First-principles data

DFT-PBE gives Ag$_3$Au$_3$Sn$_2$ (R3m, #160) (in the Ag$_3$Cu$_3$Sn$_2$ lattice) a nearest-neighbor distance averaged over all atoms of 2.792 Å and a mean first-shell distance at the Au site of 2.957 Å.
DFT-PBE predicts that KLaCrO4 (I4mm) (on the lattice of KLaMoO4) has a nearest-neighbor distance averaged over all atoms of 2.100 Å and an average of the 6 shortest interatomic distances from the Cr site of 1.977 Å.
DFT-r2SCAN gives AuTe2I (Pmma) (+2.4% biaxial strain in the (001) plane, other dimensions held) a nearest-neighbor distance averaged over all atoms of 2.931 Å, a shortest I nearest-neighbour distance of 3.509 Å and a longest I–X distance (X = first-shell neighbor) of 4.192 Å.
DFT-PBEsol predicts that ordered Hf$_{0.6}$Zr$_{0.4}$N (R-3m, #166) (in the Hf$_3$Ti$_2$N$_5$ lattice) has a nearest-neighbor distance averaged over all atoms of 2.180 Å and an average of the 6 shortest interatomic distances from the Zr site of 2.221 Å.
DFT (LDA) gives Fe5Co6Pt (Pmmm) (+3.6% shear strain between [100] and [001]) a nearest-neighbor distance averaged over all atoms of 2.355 Å, a shortest Fe nearest-neighbour distance of 2.307 Å and a longest Fe–X distance (X = first-shell neighbor) of 2.900 Å.
DFT-PBEsol predicts that PtNiSi$_2$ (Pm, #6) (sheared by +4.5% between the [100] and [010] axes) has a nearest-neighbor distance averaged over all atoms of 2.348 Å, a shortest Ni nearest-neighbour distance of 2.296 Å and a longest Ni–X distance (X = first-shell neighbor) of 3.027 Å.
PBE+D3(BJ) gives HfGe$_2$SiO$_8$ (Pmm2, #25) (in the HfGe$_2$TiO$_8$ lattice) a nearest-neighbor distance averaged over all atoms of 1.870 Å and an average of the 4 shortest interatomic distances from the Si site of 1.832 Å.
DFT-PBEsol predicts that In$_2$GaPAs$_2$ (Cm, #8) (+1% strain along the [001] axis, no transverse cell relaxation) has a nearest-neighbor distance averaged over all atoms of 2.487 Å, a shortest As nearest-neighbour distance of 2.477 Å and a longest As–X distance (X = first-shell neighbor) of 2.664 Å.
DFT-PBE gives NbWCN (Pmm2) (+6.75% shear strain between [010] and [001]) a nearest-neighbor distance averaged over all atoms of 2.185 Å, a shortest Nb nearest-neighbour distance of 2.220 Å and a longest Nb–X distance (X = first-shell neighbor) of 2.274 Å.
DFT-PBEsol gives Pb$_3$SnTi$_2$O$_9$ (P4mm, #99) (ε$_{biax}$ = -1.5% in the (001) plane, all other strains zero) a nearest-neighbor distance averaged over all atoms of 2.036 Å, a shortest O nearest-neighbour distance of 1.792 Å and a longest O–X distance (X = first-shell neighbor) of 2.215 Å.
DFT-r2SCAN gives ZrTa2C3 (P21/m) (+1% uniaxial strain along [001], other dimensions held) a nearest-neighbor distance averaged over all atoms of 2.251 Å, a shortest Ta nearest-neighbour distance of 2.234 Å and a longest Ta–X distance (X = first-shell neighbor) of 2.270 Å.
DFT-r2SCAN gives a free-standing 2D crystal of Ga3SSeTe (+1.5% biaxial strain in its plane) a nearest-neighbor distance averaged over all atoms of 2.444 Å, a separation of the outermost nuclei along the surface normal of 5.148 Å, a shortest Te nearest-neighbour distance of 2.642 Å and a longest Te–X distance (X = first-shell neighbor) of 2.685 Å.
DFT-PBEsol predicts that RuTi (Pm-3m, #221) (in the RuZr lattice) has a nearest-neighbor distance averaged over all atoms of 2.799 Å and an average of the 8 shortest interatomic distances from the Ti site of 2.799 Å.
DFT-PBE gives ordered Hf$_{0.25}$Ti$_{0.75}$Si$_{0.75}$Ge$_{0.25}$ (Pm, #6) (+2% strain along the [001] axis, no transverse cell relaxation) a nearest-neighbor distance averaged over all atoms of 2.547 Å, a shortest Si nearest-neighbour distance of 2.425 Å and a longest Si–X distance (X = first-shell neighbor) of 2.887 Å.
DFT-PBE gives CuGaPCl (I2$_1$2$_1$2$_1$, #24) (ε$_{biax}$ = -1.5% in the (001) plane, all other strains zero) a nearest-neighbor distance averaged over all atoms of 2.318 Å, a shortest P nearest-neighbour distance of 2.213 Å and a longest P–X distance (X = first-shell neighbor) of 2.291 Å.
DFT-PBEsol gives HfZrNbN3 (I4mm) (+3% biaxial strain in the (001) plane, other dimensions held) a nearest-neighbor distance averaged over all atoms of 2.218 Å, a shortest Zr nearest-neighbour distance of 2.194 Å and a longest Zr–X distance (X = first-shell neighbor) of 2.336 Å.